Computed values

At the DFT (PBE) level, Ge₄SnC₃ (P3m1) (ε_biax = +1.5% in the (0001) plane, all other strains zero) shows a mean distance to the closest neighbouring atom of 2.012 Å, a shortest bond length from Sn to its first coordination sphere of 2.207 Å and a longest center-to-vertex distance in the Sn coordination polyhedron of 2.207 Å.